Compound; Symmetry; Case; Method; Result
AgHgH3; Pm-3m; on the lattice of NaHgH3; DFT-PBEsol; "mean distance to the nearest neighbour 2.132 Å; mean distance from the Ag site to its 12 nearest neighbours 2.785 Å"
VWSe4; -; two-dimensional (2D) nanosheet, same cell size and shape as MoWSe4; DFT-PBE; "mean distance to the nearest neighbour 2.524 Å; height between the outermost atoms 3.640 Å; mean distance from the V site to its 8 nearest neighbours 2.615 Å"
Nb2CrMnP2; Pmn21, orthorhombic; +4.5% shear, axes [100] and [010]; DFT-PBEsol; "mean distance to the nearest neighbour 2.357 Å; shortest distance from Mn to its first shell of neighbours 2.275 Å; longest distance from Mn to its first shell of neighbours 2.928 Å"
Hf5CO4; R-3m, rhombohedral; same cell size and shape as Hf5CN4; DFT-PBEsol; "mean distance to the nearest neighbour 2.240 Å; mean distance from the O site to its 6 nearest neighbours 2.272 Å"